Simulation summary

HSE06 predicts that BAlP2 (P-4m2) has a calculated VBM–CBM gap of 1.53 eV.
MACE-MPA-0 (machine-learned potential) predicts that WRhCd2 (Fm-3m) has a wavenumber of the lowest-lying optical phonon at the Brillouin zone centre (negative if imaginary) of 48.12 cm-1.